Simulation summary

## Rb2P3 (Fddd)
r2SCAN+rVV10 shifted to the HSE06 gap results
theoretical onset above band gap: 0.25 eV
onset of direct absorption at 10 per μm: 2.04 eV
efficiency of an ideal solar cell 0.5 μm thick by direct absorption: 20.7 %

## SrMn₅P₃ (Cmcm, #63)
r2SCAN results
electrons per atom (filled shells, Mn 3d): 5.8
band centre from the Fermi level (filled shells, Mn 3d): -3.02 eV
electrons per atom (filled shells, P 3p): 4.2
band centre from the Fermi level (filled shells, P 3p): -4.54 eV